Computed values

## calcite-type InBO3 (space group R-3c, no. 167), +1% uniaxial strain along [1-100]
DFT (LDA) results
strain energy per atom: 0.730 meV/atom
applied uniaxial stress (σ > 0 for tension): 2.262 GPa

## FeCoPd6 (space group P4/mmm, no. 123), -2.25% biaxial strain in the (001) plane, other dimensions held
PET-OMat-S (machine-learned potential) results
strain energy per atom: 13.64 meV/atom
mean in-plane normal stress in the tension-positive convention: -6.479 GPa

## C12H16Cl2AuN4O2 (space group P-1, no. 2), +1.6% biaxial strain in the (001) plane, other dimensions held
r2SCAN+D3(BJ) results
strain energy per atom: 0.426 meV/atom
mean in-plane normal stress in the tension-positive convention: 0.386 GPa

## SrB6 (space group Pm-3m), -1.5% uniaxial strain along [110]
PET-OMat-S (machine-learned potential) results
strain energy per atom: 1.683 meV/atom
applied uniaxial stress (σ > 0 for tension): -3.412 GPa

## Ti2Ta2CoAl7 (space group Imm2, no. 44), -1.5% biaxial strain in the (001) plane, other dimensions held
PET-OMat-S (machine-learned potential) results
strain energy per atom: 6.568 meV/atom
mean in-plane normal stress in the tension-positive convention: -4.723 GPa

## AuCd-type MoPt, -1.5% biaxial strain in the (001) plane
PET-MAD-S 1.6 (machine-learned potential) results
strain energy per atom: 12.21 meV/atom
mean in-plane normal stress in the tension-positive convention: -8.710 GPa

## Zr4S2Se5Te (space group P3m1, no. 156), +1.5% biaxial strain in the (0001) plane, other dimensions held
r2SCAN+D3(BJ) results
strain energy per atom: 4.802 meV/atom
mean in-plane normal stress in the tension-positive convention: 2.020 GPa

## In6WO12 (space group R-3, no. 148), +1.5% biaxial strain in the (11-20) plane, other dimensions held
hybrid DFT (HSE06) results
remark: doubtful: two programs disagree under PBEsol
strain energy per atom: 6.097 meV/atom

## CaRhCoP2 (space group I-4m2), +1.5% biaxial strain in the (100) plane
PET-OMat-S (machine-learned potential) results
strain energy per atom: 4.272 meV/atom
mean in-plane normal stress in the tension-positive convention: 2.871 GPa

## BaSrZr2O6 (space group Imm2, no. 44), +1% uniaxial strain along [100]
DFT (r2SCAN) results
strain energy per atom: 0.949 meV/atom
applied uniaxial stress (σ > 0 for tension): 2.313 GPa

## Na2ZnBr4 (space group Cmmm, no. 65), -1% biaxial strain in the (001) plane
DFT (r2SCAN) results
strain energy per atom: 0.805 meV/atom
mean in-plane normal stress in the tension-positive convention: -0.371 GPa

## GaAl4N2P3 (space group R3m), +1.6% biaxial strain in the (10-10) plane
DFT-PBEsol results
strain energy per atom: 5.111 meV/atom
mean in-plane normal stress in the tension-positive convention: 3.246 GPa